First-principles data

formula  space group  system  method  ΔEf [eV/atom]
SiSeF8  P-1  -  r2SCAN+rVV10  -2.64
orthorhombic Cs2GeSi  Ibca  -  r²SCAN  -0.22
triclinic CrC3O6  P-1  -  r2SCAN+U+rVV10  -1.51
monoclinic Cu3GeO4  C2/m  -  r²SCAN  -1.05
triclinic Cu2SnPS4F  P-1  -  r2SCAN+rVV10  -0.63
monoclinic FeZrF7  P2_1/c  -  r2SCAN+U+rVV10  -3.41
rhombohedral InAlNbTe5  R3m  -  r2SCAN+rVV10  -0.39
Hf2CuSi3  Pmmn  no spin  r²SCAN  -0.39